Simulation summary

crystal & space group & system & functional & remark & result \\
\hline
In$_{2}$O$_{3}$ with an amorphous structure & - & O atom (bonded to 3 In; 2.69 Å from the defect) at an O vacancy with one H 2.6 Å away (charge -1; as H on metal; the missing O was bonded to 4 In; the metals nearest to the vacant site are In at 1.8 Å, In at 2.1 Å, In at 2.3 Å, In at 3.0 Å and In at 3.9 Å) & DFT-r2SCAN & not checked against measurements; a learned potential made the glass; it may ionize in a larger cell; metals trap two of the electrons, and in HSE06 such forms are almost never as stable as charge +1; without the cell's charged background, about 0.2 eV higher per unit of positive charge; with the core hole its sign may differ & initial-state O 1s binding-energy shift (relative to its element's mean in the defect-free film) -0.20 eV; initial-state O 1s binding-energy shift (relative to the same atom without the defect) 0.11 eV \\
amorphous In-Zn oxide (In:Zn = 1:2) & - & Zn atom (bonded to 4 O; 3.96 Å from the defect) at interstitial H (charge +1; as a hydroxyl; nearest metals In at 2.5 Å, In at 2.5 Å, In at 2.6 Å, In at 2.7 Å and In at 3.5 Å) & DFT-r2SCAN & such values missed their lab check; a learned potential made the glass; includes a lasting rearrangement of the glass; the sign means little, as η is near 1 & quadrupole coupling C_Q of ⁶⁷Zn -20.4 MHz; field-gradient asymmetry η 0.90 \\
unpassivated InAs(110) surface & - & reaction WF6 → WF5* + F* (dissociative adsorption), 1.57 nm² cell & r2SCAN+rVV10 & not checked against measurements & adsorption energy before reaction (negative if bound) -0.66 eV; reaction energy (from the separated reactants to the product) -0.18 eV \\
(111) face of bare silver & - & ordered monolayer of the thiol C11H24OS (R-SH → RS* + ½ H2, R = 11-hydroxyundecyl), 5.56 molecules per nm², 2 per cell & rev-vdW-DF2 & without the metal adatoms that real thiolates bind & number of gauche bonds in the tails 0 per cell; mean number of bonds to the surface 3 per molecule; mean bond length from the molecule's S to the surface's Ag 2.64 Å \\
4H-SiC & - & F$_{i}$–Si$_{C}$ center, on the quasi-cubic site of C, net spin 0 μB at charge +3 and 1 μB at charge +2 & HISS & one charge is never the lowest (negative U); such values missed their lab check & relaxation energy (charge +3, from the geometry of charge +2) 1.78 eV; Huang Rhys factor (charge +3, from the geometry of charge +2) 36; effective phonon energy (charge +3, along the +3/+2 configuration coordinate) 49 meV; effective phonon energy (charge +2, along the +3/+2 configuration coordinate) 41 meV \\
amorphous-phase La$_{2}$Hf$_{2}$O$_{7}$ & - & reaction La-O + NH3 → La-NH2 + H-O of one molecule with one La-O bond, at one 2.55 Å bond picked as typical, with the attacked La bonded to 8 O, and the leaving O to 1 Hf and 3 La at angles of 90°, 102° and 103° to the bond, in the product & r2SCAN+rVV10 & a learned potential made the glass; other bonds change too & Bader charge of the attacked La 2.14 e; Bader charge of the leaving O -1.33 e; Bader charge of the molecule's N -1.55 e; Bader charge of the transferred H 0.61 e \\
bare α-quartz SiO$_{2}$(0001), siloxane-reconstructed & - & one impact of a neutral 25 eV Ne atom, incident along the normal, aimed at a point 0.1 Å from the highest Si atom, on a line that passes 1.57 Å from O at the top and 1.51 Å from O 0.1 Å below the top, slab at 0 K, depths below the host's highest atom, negative above it & r2SCAN molecular dynamics & one trajectory, not a mean & kinetic energy of the projectile (at 0.8 fs) 25.01 eV; kinetic energy of the projectile (at 5 fs) 24.85 eV; kinetic energy of the projectile (at 9.3 fs) 23.34 eV; kinetic energy of the projectile (at 14.5 fs) 12.48 eV; kinetic energy of the projectile (at 17.5 fs) 1.91 eV; kinetic energy of the projectile (at 27 fs) 4.34 eV \\
monoclinic ZrO$_{2}$ & P2$_{1}$/c & V$_{O}$–Sc$_{Zr}$ center, charge +2, spin 1/2, on the O site with 3 Zr at a mean 2.09 Å, about C1 symmetry, nucleus: Zr with 7 O at 2.04 to 2.28 Å, 4.66 Å from the atom with the most spin & DFT-HSE06 & the isotropic part lacks core polarization & axial ⁹¹Zr hyperfine coupling b (A∥ = a + 2b) -1.19 MHz \\
the reaction AlCl3* → AlCl2* + Cl* on Al/Ni-terminated NiAl(110) precovered with 3.0 (EtCp) per nm² & - & 1.64 nm² cell & r2SCAN+rVV10//rev-vdW-DF2 & the same calculation in rev-vdW-DF2 missed its lab check on clean surfaces' barriers; it binds differently on the clean surface; the clean surface's cell may differ in width & energy of the transition state less that on the clean surface, both relative to the gas 0.40 eV \\
interstitially incorporated Sr in amorphous Ta$_{2}$O$_{5}$ & - & charge +2, mean over cells & PBEsol on r2SCAN geometries & not checked against measurements; a learned potential made the glass; a lower path may be missing & barrier to migrate 10 Å from its lowest site 2.63 eV \\
amorphous In-Zn oxide (In:Zn = 2:1) & - & O atom (bonded to 4 In; 3.44 Å from the defect) at an O vacancy holding one H (charge -1; as H on metal; the missing O was bonded to 4 In; nearest metals In at 1.7 Å, In at 2.4 Å, In at 2.5 Å, In at 2.5 Å and Zn at 2.8 Å) & DFT-r2SCAN & such values missed their lab check; a learned potential made the glass; it may ionize in a larger cell; metals trap two of the electrons, and in HSE06 such forms are almost never as stable as charge +1; includes a lasting rearrangement of the glass & quadrupole coupling C_Q of ¹⁷O -2.43 MHz; field-gradient asymmetry η 0.64 \\
anatase TiO$_{2}$ (I41/amd) with a 1.56% H fraction on the O sublattice (9.1×10²⁰ cm⁻³) & - & periodic array of neutral dopants, at the undoped r2SCAN lattice, site symmetry mm2 & DFT-r2SCAN & not checked against measurements & mean nearest-neighbor distance of H 2.041 Å; shortest nearest-neighbor distance of H 2.015 Å; longest nearest-neighbor distance of H 2.093 Å; displacement of H from the lattice site 0.02 Å; mean nearest-neighbor distance of the replaced atom in the undoped host 1.951 Å \\
monoclinic HfO$_{2}$ & P2$_{1}$/c & H$_{i}$–W$_{Hf}$ center, net spin 2 μB at charge +1 and 1 μB at charge 0, in a metastable form at charge +1 & DFT-r2SCAN & the spin is unsure; a lower electronic state was found; such energies were too low in their lab check & vertical photoionization energy (electron release from charge 0) 4.56 eV \\
Mg solute at the Σ7(0001) twist GB in hcp Ru & - & substituting for Ru, 0.75 solute atoms per nm² & LAK + Landauer transport & the same calculation in r2SCAN missed its lab check on pure metals' clean boundaries; may not be converged & specific resistance added to the clean boundary's 0.054 fΩ m²; specific resistance 0.687 fΩ m²; mean electron reflection probability 53.8 %; Landauer conductance per area 0.7825 ×10¹⁵ S/m² \\
reaction Rh(CH2CHCHCH2)(Cp)* → Rh(cyclo[CCHCHCHCH])(CH2CHCHCH2)* + H* on Rh(211) precovered with 7.9 O per nm² & - & 1.78 nm² cell & rev-vdW-DF2 & the surface itself rearranges; the layer rearranges into a higher form than its reference, and a lower one may exist & C-H distance in the transition state (breaking bond) 1.65 Å; magnitude of the transition state's imaginary frequency (rigid slab) 530 cm-1; net Bader charge on the adsorbate in the transition state 0.24 e; zero-point correction to the forward barrier -0.18 eV \\
anatase (TiO$_{2}$) & - & point defect Mn$_{Ti}$, net spin 4 μB at charge -1 and 5 μB at charge -2 & DD-r2SCAN & a lower electronic state was found; the host also self-traps holes; such values missed their lab check & emission width at 0 K (hole capture at charge -2) 0.61 eV \\
zinc-blende Si$_{0.5}$Ge$_{0.5}$ & F$\bar{4}$3m & O$_{i}$–F$_{i}$ center, an ordered alloy, charge 0, spin 1/2, about Cs symmetry, nucleus: Si with 4 Ge at 2.39 to 2.40 Å, 5.95 Å from the atom with the most spin & DFT-HSE06 & this charge is never the stable one; sensitive to the k-mesh & net spin on the atom (in its Voronoi cell) 0.022 electrons; net s spin on the atom (in its PAW sphere) 0.002 electrons; net p spin on the atom (in its PAW sphere) 0.007 electrons; net d spin on the atom (in its PAW sphere) 0.001 electrons \\
wurtzite AlN & P6$_{3}$mc & point defect Os$_{Al}$, charge -1, spin 1, about C3v symmetry, nucleus: N with 4 Al at 1.88 to 1.90 Å, 3.61 Å from the atom with the most spin, mean of 3 alike & DD-PBE0 on HSE06 geometries & - & isotropic ¹⁴N hyperfine coupling a 1.16 MHz; axial ¹⁴N hyperfine coupling b (A∥ = a + 2b) 0.24 MHz; quadrupole coupling eQVzz/h of ¹⁴N -0.11 MHz; net spin on the atom (in its Voronoi cell) 0.011 electrons \\
amorphous 2:1:1 indium-gallium-zinc oxide & - & O atom (of a hydroxyl; neighbours Ga at 1.98 Å (which has 4 O), Zn at 2.26 Å (5 O), In at 2.28 Å (6 O); H at 1.016 Å; 1.02 Å from the defect) at interstitial H (charge +1; as a hydroxyl; nearest metals Ga at 2.3 Å, Zn at 2.5 Å, In at 2.7 Å, Ga at 2.7 Å and Zn at 2.8 Å), 1 eV broadening, energy scale calibrated to ZnO's measured peak & LAK with a full core hole on r2SCAN geometries & such values missed their lab check; a learned potential made the glass & onset of the O K-edge absorption (where the cross-section reaches 0.25 Mb) 533.70 eV; centroid of the O K-edge absorption (over 528 to 548 eV) 539.49 eV; peak energy of the O K-edge absorption (1st of 3 peaks) 536.8 eV; peak energy of the O K-edge absorption (2nd of 3 peaks) 539.0 eV; peak energy of the O K-edge absorption (3rd of 3 peaks) 545.5 eV \\
Ta5N6 & P63/mcm & Co on Ta's site, the lowest of the inequivalent sites & DFT-r2SCAN & - & Bader charge of Co 0.93 e; magnetic moment of Co 1.88 μB; relaxation volume -1.6 Å³; shortest Co-N distance 2.17 Å; shortest Co-Ta distance 2.78 Å \\
amorphous In-Ga-O with In:Ga = 1:5 & - & O atom (neighbours Ga at 1.87 Å (which has 5 O), Ga at 1.89 Å (4 O), In at 2.26 Å (6 O); 4.05 Å from the defect) at an O vacancy holding one H (charge 0; as H on metal; the missing O was bonded to 1 In and 2 Ga; nearest metals Ga at 1.9 Å, In at 2.2 Å, Ga at 2.3 Å, Ga at 3.1 Å and Ga at 3.5 Å) & HSE06 on r2SCAN geometries & a learned potential made the glass; this form is never the stable one in HSE06 & net s spin on the atom (in its PAW sphere) 0.006 electrons; net p spin on the atom (in its PAW sphere) 0.043 electrons \\
hydroxylated (010) β-Ga$_{2}$O$_{3}$ (OH coverage: 5.8 nm⁻² terminal, 5.8 nm⁻² bridging) & - & band of the bend of OH bonded to two Ga (mixed with the Ga-O stretch of OH bonded to Ga; the 6th highest in wavenumber of 6 such; 2 modes per cell), 1.4 nm² cell & DFT-PBEsol & not checked against measurements; rough, from few k-points & infrared intensity (per cell, summed over both in-plane directions) 600 km/mol \\
clean (111) surface of platinum & - & band of the Pt-O stretch of O bonded to Mo and Pt (mixed with the skeletal bend at Mo bonded to Cl, two O and three Pt; one mode per cell) at the reacting site after the step MoO2Cl2 → MoO2Cl* + Cl*, 1.1 nm² cell & rev-vdW-DF2 & not checked against measurements; the product may have lower forms & infrared intensity (per cell, field normal to the surface) 6.7 km/mol \\
GaF$_{3}$(01$\bar{1}$2) (5-fold-coordinated site) & - & ligand transfer F* + NbCl5 → Cl* + NbFCl4, which hands Cl to a top Ga atom (originally bonded to 5 F), 2.01 nm² cell & r2SCAN+rVV10 & not checked against measurements; the ligand ends on another atom & reaction energy (from the separated reactants to the separated products) -0.46 eV \\
the aqueous conversion of [Zr(C2H5O2)(OH)(H2O)5]²⁺ (distorted capped octahedral, singlet, ligand bound by 1 alcohol O, protonated at alcohol O) to [Zr(C2H6O2)(OH)2(H2O)4]²⁺ (pentagonal bipyramidal, singlet, ligand bound by 1 alcohol OH, protonated at alcohol O and coordinated alcohol O) & - & balanced by liquid water; ligand, in any protonation state: ethylene glycol & LC-ωPBE-D3(BJ)/SMD//B3LYP-D4 with no outer waters & not checked against measurements & standard Gibbs energy change at 25 °C 10.7 kJ/mol \\
amorphous-phase CaMgSi$_{2}$O$_{6}$ & - & one He atom, at one cell's lowest site, centred 2.6 Å from the nearest atom of the undisturbed glass, closest contact He to O 2.63 Å & rev-vdW-DF2 on r2SCAN+rVV10 geometries & not checked against measurements; a learned potential made the glass & solution energy (from the free gas, negative if bound) 0.14 eV \\
Cu incorporated on an interfacial Ni lattice site in a commensurate NiAl(110)/Ru(0001) heterostructure & - & one solute atom per 0.93 nm², matched at 8:15 surface cells, rotated by 30°, Ru strained by -0.2% and -2.2% & DFT-r2SCAN & not checked against measurements; an idealized interface, with no sites tried inside the Ru; the conductor would break within itself first & free-surface segregation energy from a substitutional site in bulk NiAl (negative if bound) (solute on the NiAl fracture surface) -0.38 eV \\
Ge(100)-(2×1), with one H on each dimer atom & - & etch step (*Ge)2(*GeH)GeBr + HBr(g) → (*Ge)2GeBr2 + *GeH2 (HBr breaking the Ge-Ge dimer bond), 1.28 nm² cell & transition-state theory on RPBE//r2SCAN+rVV10 & r2SCAN+rVV10 missed its lab check on barriers & log10 of the rate of crossing the barrier in s⁻¹ (from the gas at 1 Torr, per free site, 25 °C) -22.1; log10 of the rate of crossing the barrier in s⁻¹ (from the gas at 1 Torr, per free site, 250 °C) -11.3; log10 of the rate of crossing the barrier in s⁻¹ (from the gas at 1 Torr, per free site, 600 °C) -5.4 \\
amorphous In-Ga-Zn oxide (In:Ga:Zn = 5:1:6) & - & O atom (bonded to 2 In and 2 Zn; 3.67 Å from the defect) at interstitial H (charge -1; as H on metal; nearest metals Zn at 1.7 Å, Zn at 1.9 Å, In at 2.3 Å, Zn at 2.5 Å and Zn at 3.1 Å) & LAK on r2SCAN geometries & such values missed their lab check; a learned potential made the glass; usually not the lowest form at this charge; includes a lasting rearrangement of the glass & quadrupole coupling C_Q of ¹⁷O 3.06 MHz \\
ordered Hf$_{0.5}$Zr$_{0.5}$O$_{2}$ & Pc & H$_{i}$–Sr$_{Hf}$ center, polar orthorhombic phase, Hf and Zr in alternate (001) planes, charge -3, atom: Hf with 1 H at 2.06 Å and 7 O at 2.10 to 2.35 Å, 2.1 Å from the defect & HSE06 ΔSCF on r2SCAN geometries & such values missed their lab check, which had only other elements; the frozen core may make Hf's shifts 10 to 20% too large & core-level Hf 4f binding-energy shift (relative to the perfect crystal) -0.53 eV \\
beta-Si3N4 & P63/m & C on Si's site next to Ti on Si's site, charge -1, spin 1/2, about Cs symmetry, nucleus: N with 1 C at 1.34 Å, 1 Si at 1.71 Å and 1 Ti at 1.99 Å, 1.99 Å from the atom with the most spin & DFT-HSE06 & - & principal ¹⁴N hyperfine value (smallest in size) -1.85 MHz; principal ¹⁴N hyperfine value (middle in size) -2.36 MHz; principal ¹⁴N hyperfine value (largest in size) -3.70 MHz; core-polarization part of the isotropic ¹⁴N hyperfine coupling 0.59 MHz \\
WC & P$\bar{6}$m2 & point defect Cl$_{i}$, another low site, Cl takes a site of C and pushes that atom out, Cl next to 6 W and 9 C, host C displaced off the lattice sites, 0.05 Å from the nearest ideal C site & DFT-r2SCAN & - & vibrational energy ħω of Cl in the fixed host (lowest of three modes) 51 meV; vibrational energy ħω of Cl in the fixed host (middle of three modes) 52 meV; vibrational energy ħω of Cl in the fixed host (highest of three modes) 53 meV \\